DFT results

Crystal & Symmetry & Functional & Result \\
\hline
La$_2$Ru$_{12}$Si$_7$ & P-6, hexagonal & r²SCAN & V/N 15.2 A^3/atom \\
AuBa$_2$Zn$_7$ & P-4m2, tetragonal & r²SCAN & average Bader volume of Ba 26.6 Å^3; average Bader volume of Au 26.6 Å^3; average Bader volume of Zn 20.2 Å^3 \\